Calculated properties

Within r²SCAN+rVV10, C14H10BrNO2 [#9] is found to have a formation energy of -0.12 eV per atom.

VRh [#65] was studied in DFT (r2SCAN), where its wavelength (dip in reflectance) equals 520 nm and its reflectance (dip in reflectance) equals 60 %.